| compound | symmetry | method | remark | E$_{f}$ [eV atom⁻¹] |
|---|---|---|---|---|
| Cr$_{5}$W$_{4}$ | P-3m1, no. 164 | MS-PBEl | doubtful: it includes the strain energy of another functional's geometry | 0.12 |
| KNi$_{2}$IO$_{6}$ | R3, no. 146 | HSE06 | not the ground state | -0.94 |
| InAl$_{3}$N$_{3}$Sb | Cm, no. 8 | r2SCAN | - | -0.74 |
| Ba$_{2}$SrFeO$_{6}$ | Fm-3m, no. 225 | r2SCAN | - | -2.32 |